Computed values

A Zn atom (neighbours O at 1.86, 1.88 and 1.89 Å; nearest metal Ga at 2.94 Å; 3.48 Å from the defect) at interstitial H (charge +1; as a hydroxyl; nearest metals Ga at 2.4 Å, In at 2.7 Å, Ga at 2.8 Å, Zn at 2.9 Å and In at 3.5 Å) in InGaZnO₄ (amorphous, low density, 5.53 g/cm³) was studied in HSE06 ΔSCF on r²SCAN geometries (remark: not checked against measurements; a learned potential made the glass; without the cell's charged background, about 0.2 eV higher per unit of positive charge), where its XPS chemical shift ΔEb of the Zn 2p level relative to its mean in the defect-free film equals 0.49 eV.